At the DFT-PBEsol level, AlLuGa<sub>2</sub>O<sub>6</sub> (space group R3) (remark: doubtful) shows an average distance from Lu to its 6 nearest neighbors of 2.190 angstrom.
At the DFT-PBE level, Lu<sub>2</sub>GeSiO<sub>7</sub> (space group Cm) shows an average distance from Lu to its 6 nearest neighbors of 2.227 angstrom.
At the DFT-PBEsol level, LuGaO<sub>3</sub> (space group R3c) (remark: doubtful) shows an average distance from Lu to its 6 nearest neighbors of 2.210 angstrom.
According to PBE+D3(BJ), LuCl3 (space group C2/m) has an average distance from Lu to its 6 nearest neighbors of 2.594 angstrom.